Simulation summary

monoclinic Nb9Te16Se2 (Cm) (intermediate pair configuration) was studied in HSE06 (remark: doubtful: it includes the strain energy of another functional's geometry), where its pair interaction energy (negative = attractive) equals 0.257 eV.